Compound, Symmetry, Case, Theory, Remark, Result, observed
tetragonal P42/nmc HfO2 with Ce substituting 9.38% of the cations, -, "zero stress, one Hf29Ce3O64 special quasirandom structure (SQS)", HSE, the same calculation in r2SCAN+rVV10 missed its lab check; functionals disagree widely, mean static permittivity (at fixed strain) 70.2; lowest principal static permittivity (at fixed strain) 19.5; middle principal static permittivity (at fixed strain) 90.1; highest principal static permittivity (at fixed strain) 101.1, -
gas-phase reaction AlH(CH3)Cl → AlCl + CH4, -, -, optB88-vdW//PBE0-D3(BJ), the same calculation in ωB97M-V missed its lab check on main-group barriers, activation enthalpy at 298 K (one step) 300.5 kJ/mol, -
Co(0001) (clean surface), -, "surface Co atom (bonded to 9 Co, and to 2 Si of the adsorbate; 0.1 Å above the adsorbate-free surface's top heavy atom) beside reacted Si2Cl6 (split into Cl3Si2 (on Co) and 3 × Cl (on Co)), at a coverage of 1.19/nm²", RPBE ΔSCF on r2SCAN+rVV10 geometries, "its lab check passed, but had no case like this; other products may be lower; about the mean of a spin-split line", core-level Co 2p3/2 binding-energy shift (relative to the substrate's own line) 0.03 eV, -
amorphous Si3N4 with 4.3 NH2 and 4.3 NH per nm², -, "reaction N-H* + Si(nPr)(OMe)3 → N-Si(nPr)(OMe)2* + MeOH (Si(nPr)(OMe)3 = trimethoxy(propyl)silane), 1.16 nm² cell, gas at 10 Pa", transition-state theory on ωB97M-V//r2SCAN+rVV10, not checked against measurements; its edge-sharing tetrahedra may be unusually reactive; one patch of a glass that a learned potential made; the slab has a lower form, Arrhenius activation energy of desorption of the gaseous product (250 °C) 0.44 eV; log10 of the rate constant of desorption of the gaseous product in s⁻¹ (250 °C) 11.3, -
clean (2×2)-reconstructed GaAs(111)B surface, -, "reaction AsH3(g) → AsH2* + H* (dissociative adsorption) at two atoms of one trimer (bare As and bare As), slab model with a 1.66 nm² lateral cell", RPBE//r2SCAN+rVV10, r2SCAN+rVV10 missed its lab check on barriers, activation barrier (from the adsorbed state) 2.05 eV; transition-state energy (relative to the separated reactants) 2.16 eV; reverse barrier 1.81 eV; overall barrier (largest rise from any state to a later one) 2.16 eV, -
interstitial O in amorphous In-Ga-Zn oxide (In:Ga:Zn = 2:3:1), -, "at a site where it rests at charge 0 as a peroxide ion, with O bonded to Ga at 1.93 Å, Ga at 1.96 Å, and O bonded to Ga at 2.00 Å, Ga at 2.07 Å", HSE, "a learned potential made the glass; not checked against measurements, and a related check on crystals missed; the RPA puts such levels lower in energy; one site in one model; includes a lasting rearrangement of the glass", transition level below conduction band (0/-2) 0.85 eV, -
amorphous InGaZnO4 surface with OH at an areal density of 6.9 nm⁻², -, "O atom (in C5H8InO3; bonded to H and In; accepting an H bond from O) of the adsorbed product of the step O-In(acac)2* + H2O → O-In(OH)(acac)* + Hacac (earlier: In(acac)3 binds at O-H and loses acac as Hacac), at a coverage of 0.86/nm²", HSE06 ΔSCF on r2SCAN+rVV10 geometries, "not checked against measurements; one small patch, and a learned potential made the glass; the surface is metastable, as it has a lower form; the product may have lower forms", core-level O 1s binding-energy shift (relative to O bonded to 2 H in gaseous H2O) -3.98 eV, -
two-atom system of uncharged Li and Ni in free space, -, for the lowest-energy unrestricted determinant found, scalar-relativistic r2SCAN, -, expectation value of S² (1.3 Å apart) 0.76; expectation value of S² (1.4 Å apart) 0.76; expectation value of S² (1.5 Å apart) 0.76; expectation value of S² (1.6 Å apart) 0.77; expectation value of S² (1.8 Å apart) 0.77, -
NiAl, Pm-3m, Nb on Ni's site, RPBE, not checked against measurements, "formation energy relative to that of Nb's most stable site (extreme Ni-rich limit, where a native defect costs no energy) 1.89 eV; formation energy relative to that of Nb's most stable site (extreme Al-rich limit, where a native defect costs no energy) 0.08 eV; formation energy relative to that of Nb's most stable site (chemical potentials midway between their two extremes) 0.98 eV", -
clean Pt(110) surface after uptake of 18.4 Cl atoms/nm², -, "reaction 1/2 Cl2(g) → Cl(surface), periodic surface cell, 0.87 nm² in area", rev-vdW-DF2//r2SCAN+rVV10, "r2SCAN+rVV10 missed its lab check; a rebuilt layer, which a real surface needn't reach; its electronic state is in doubt; r2SCAN+rVV10's magnetism here may be an artefact", mean reaction energy (from zero up to this coverage) -1.09 eV; mean reaction energy (from 13.8 per nm² up to this coverage) -0.62 eV, -
amorphous indium gallium oxide with an atomic In:Ga ratio of 1:5, -, "Ga atom (neighbours O at 1.84, 1.88, 1.89, 2.00 and 2.24 Å; nearest metal Ga at 2.92 Å; 2.05 Å from the defect) at an O vacancy (charge +1; the missing O was bonded to 2 In and 2 Ga; nearest metals Ga at 2.1 Å, In at 2.2 Å, In at 2.2 Å, Ga at 2.6 Å and Ga at 3.1 Å)", LAK on r2SCAN geometries, a learned potential made the glass; this form is never the stable one in HSE06, net s spin on the atom (in its PAW sphere) 0.004 electrons; net p spin on the atom (in its PAW sphere) 0.003 electrons; net d spin on the atom (in its PAW sphere) 0.007 electrons, -
Cl adatom on Rh(211) already carrying 7.5 O atoms/nm², -, slab area 1.07 × 10⁻¹⁴ cm² per cell, r2SCAN+rVV10//rev-vdW-DF2, the same calculation in rev-vdW-DF2 missed its lab check on clean surfaces; the slab's lower magnetic state isn't used, adsorption energy (negative if bound) -3.29 eV; change in adsorption energy from the clean surface (positive if weaker) 0.75 eV, -
diamond cubic Si, "Fd-3m, no. 227", substitutional silver (Ag_Si), G0W0@r2SCAN + r2SCAN relaxation energies, less sure for a partly filled d or f shell; not converged with the cell's size; not checked against measurements, transition level above valence band (+1/0) 0.38 eV; transition level above valence band (0/-1) 0.92 eV, "Si (Fd-3m): defect level above the valence band 0.34 eV (for Ag, donor, Ag(D) centre), defect level above the valence band 0.34 eV (for Ag, 300 K, acceptor)"
adsorbate-free Si(001)-(2×1) with one Ge atom immediately below the reaction site, -, "reaction SiH3CH3(g) → SiH2CH3* + H* (dissociative adsorption) at the two atoms of one dimer (bare Si and bare Si), slab model with a 2.36 nm² lateral cell", r2SCAN+rVV10, -, zero-point correction to the activation barrier (from the adsorbed state) -0.02 eV; zero-point correction to the transition-state energy (relative to the separated reactants) 0.00 eV; zero-point correction to the adsorption energy before reaction 0.03 eV; zero-point correction to the reaction energy (from the separated reactants to the product) 0.05 eV, -
HfO2, Pca21, "N migration by the vacancy mechanism, path: the lowest for long-range travel along one line, on O's site, paired with a vacancy of O, charge -1", GGA-PBEsol, a change of spin could lower the barrier; not checked against measurements, migration barrier 2.56 eV, -
alpha-quartz SiO2, P3221, "Ir on Si's site, charge 0, spin 3/2, about C1 symmetry, nucleus: O with 1 Si at 1.62 Å and 1 Ir at 1.86 Å, 1.86 Å from the atom with the most spin, mean of 2 alike", DD-PBE0 on HSE06 geometries, -, isotropic ¹⁷O hyperfine coupling a -8.76 MHz; axial ¹⁷O hyperfine coupling b (A∥ = a + 2b) -7.23 MHz; quadrupole coupling eQVzz/h of ¹⁷O -4.96 MHz; net spin on the atom (in its Voronoi cell) 0.218 electrons, -